First-principles data

1. Bi$_{2}$PbZrO$_{6}$ (Pmm2): SCAN theoretical band gap E$_{g}$ 1.09 eV
2. KCoNiIn$_{9}$ (P$\bar{6}$m2), under biaxial strain of +2.4% in the (10$\bar{1}$0) plane, other dimensions fixed: DFT-PBEsol theoretical band gap E$_{g}$ 0.00 eV
3. NiSBr, two-dimensional (2D) nanosheet: HSEsol theoretical band gap E$_{g}$ 0.00 eV
4. B1 sodium iodide: DFT-HSE06 theoretical band gap E$_{g}$ 4.57 eV; vs experimental value: band gap = 5.9 eV (rock salt, mostly low-temperature values)
5. Mg (Fm-3m): DFT (LDA) theoretical band gap E$_{g}$ 0.00 eV; vs experimental value: Mg (phase not stated): band gap = 0 eV (a metal, no gap)
6. TaNbAs$_{2}$ (Imm2), (100) in-plane biaxial strain of +0.8%: DFT-PBEsol theoretical band gap E$_{g}$ 0.00 eV
7. ScCu$_{2}$GaO$_{4}$ (P$\bar{3}$m1), with the lattice vectors of ScCu$_{2}$InO$_{4}$: DFT-PBE theoretical band gap E$_{g}$ 0.23 eV
8. Pt$_{2}$Pd$_{2}$GeSi$_{3}$ (Pm): SCAN theoretical band gap E$_{g}$ 0.00 eV
9. BaSr$_{2}$Ti$_{3}$O$_{9}$ (P4/mmm), (001) in-plane biaxial strain of -0.8%: HSE03 theoretical band gap E$_{g}$ 2.92 eV
10. WMoPt$_{3}$Al$_{7}$ (P312): DFT-r2SCAN theoretical band gap E$_{g}$ 0.00 eV
11. NbSiO$_{4}$ (I4$_{1}$md), with the lattice vectors of SiGeO$_{4}$: AM05 (remark: doubtful: a missing or small moment may come from starting with too little spin, or none) theoretical band gap E$_{g}$ 0.00 eV
12. beta-quartz silica: HSE06@PBE theoretical band gap E$_{g}$ 7.53 eV; vs experimental value: SiO2 (phase not stated): band gap = 9.0 eV (indirect)